[hybrid DFT (HSE06)] tetragonal Hf3Si [I-4, no. 82]: density of states N(E) averaged over approximately EF ± 0.4 eV = 0.639 states/eV per atom
[HISS] RuCoCu, thin film exposing the (10-10) face, thickness of about 9 Å, with substitution of the outermost Cu by Pd: density of states N(E) averaged over approximately EF ± 0.2 eV = 0.317 states/eV per atom, electron spin polarization in an energy window around EF = -17.36 %, maximum spin magnetic moment on a single atom = 2.349 μ_B
[r2SCAN+SOC] rhombohedral Y8Ge3TeSe4 [R-3m, no. 166], I_Se (site 1 of 2), 1 out of 8: density of states N(E) averaged over approximately EF ± 0.4 eV = 0.279 states/eV per atom
[LDA+SOC] Co3PtNi2 [I41/amd], (001) surface, 5.3 Å film (remark: doubtful: it includes the strain energy of another functional's geometry): γ_surf = 3.14 J/m^2
[hybrid DFT (HSE06)] monoclinic ordered CuInTe0.5S1.5 [C2, no. 5]: excess enthalpy over a mechanical mixture of I-42d CuInS2 and I-42d CuInTe2 = 29.09 meV/atom
[DFT (r2SCAN)] orthorhombic CaNiIn2(001) surface [Cmcm, no. 63], film 3.8 angstroms in thickness: ⟨dNN⟩ = 2.675 Å, distance between the top and bottom atomic planes of the slab = 2.873 Å, shortest interatomic distance d_min = 2.639 Å
[hybrid DFT (HSE06)] monoclinic Ni5S7O [Cm, no. 8]: calculated band gap = 0.00 eV
[r2SCAN+rVV10] trigonal GeSeTe [P3m1, no. 156], nanosheet, 2-layer slab (remark: doubtful): WF = 5.35 eV